DFT-PBEsol gives Pt2SSe (P-4m2, #115) (-2% uniaxial deformation along [110]) (remark: without LO-TO splitting) a highest Γ-point phonon frequency of 433 cm^-1.